Computed values

r2SCAN+U run on (100) WOF3 surface [P2_12_12_1, no. 19], F (out of OF) termination above F, F, W, O (out of OF), OF, W, F, F, F, F, W, OF and OF finished: F surface-atom displacement along the outward normal, referenced to the slab center = 0.21 Å
PBE0 run on Si2N2O [Cmc21], O on N's site finished: metastable trap level Et − Ev (+/0) = 5.06 eV, metastable trap level Et − Ev (0/−) = 4.84 eV, metastable trap level Et − Ev (−/2−) = 6.78 eV
HSE06 run on monoclinic hafnium dioxide, complex formed by a C substitutional on O and interstitial Cu (C(O)–Cu(i)) (remark: the host may rearrange around C_O–Cu_i(-3); a level of C_O–Cu_i may be missing) finished: pair binding energy (energy released on pairing) for (C(O)-Cu(i)) (q = -3) formed from C(O) (q = -2) + Cu(i) (q = -1) = 0.58 eV
r2SCAN+rVV10 run on (001) MgAl2TeSe3 surface [P1, no. 1], a half-occupied layer of Al termination above Te and, on the other side, a half-occupied layer of Al termination above 2 Se finished: average surface formation energy = 0.71 J/m², position of filled surface states above the valence band edge = 0.53 eV, surface LUMO depth below the bulk conduction band minimum = 0.43 eV, mean tensile surface stress averaged over in-plane directions = 0.6 N/m
DD-RSH-CAM run on InTe [R3m], Sb on Te's site, site 3a at 0 0 0.49 finished: trap level Et − Ev (0/−) = 0.03 eV, trap depth Ec − Et (0/−) = 1.22 eV
r2SCAN run on yttrium iridium oxide (YIrO4) [P2_1/c, no. 14], (10-1) slab, a half-occupied layer of O termination above a half-occupied layer of O and O finished: direction-averaged surface stress (tensile positive) = 0.9 N/m
r2SCAN with HSE06 band edges run on HfGe2O6 [C2/c, no. 15], O interstitial (O(i)) (remark: further charges may be stable) finished: luminescence band width at 300 K for capture of a hole by the defect with charge -2 = 0.67 eV
r2SCAN run on fcc iridium, migration of the Mo(Ir)–V(Ir) pair finished: migration barrier in all three dimensions = 2.87 eV, peak energy of the highest guest-atom jump = 2.87 eV, Qd = 4.57 eV, formation energy of a vacancy = 1.58 eV, solute-vacancy binding energy (positive = attractive) = -0.12 eV